Calculated properties

Crystal	Symmetry	Theory	Result
TlGe₃SbTe₅	R3m	r²SCAN+rVV10	density 6.69 g/cm³; energy above competing phases 26 meV/atom; cohesive energy 3.10 eV/atom
Ta₂Mg₂O₇	P2₁/c	G0W0 with spin-orbit coupling	calculated band gap 5.78 eV